Computed values

crystal & symmetry & case & functional & result \\
\hline
Mn$_2$GeSe$_4$ & I$\bar{4}$2m, no. 121 & ε_[001] = -2.4%, uniaxial & LDA & maximum atom-resolved spin moment 3.703 Bohr magnetons; MCA energy (positive for easy-axis anisotropy) -0.121 meV atom⁻¹; K$_u$ -0.809 MJ/m³; element-resolved orbital moment for the most magnetic element 0.024 Bohr magnetons \\
CrHgO$_2$ & R$\bar{3}$m, no. 166 & parallel spins & HSE06 & maximum atom-resolved spin moment 2.544 Bohr magnetons \\